{"formula": "La2Pt3Cd3", "sg": "Amm2", "xc": "optB88-vdW", "formation energy [eV/atom]": -0.69}